revPBE predicts that Mg2CdGe3O6 (Cm, No. 8) has a ΔEf of -1.45 eV/atom.
DFT (PBEsol) predicts that AlAsO4 (P-421m, No. 113) has a ΔEf of -1.90 eV/atom. As measured, AlAsO4 (P3121) has a formation enthalpy of -1431.1 kJ/mol (298.15 K).